{"compound": "Nb2CSe2", "space_group": "R-3m", "method": "rVV10", "compression modulus [GPa]": 66}
{"compound": "MnCo2Pd", "space_group": "P4mm", "method": "r²SCAN", "remark": "doubtful: it relaxed to a cell whose proportions differ from the given one's by over 8%", "compression modulus [GPa]": 155}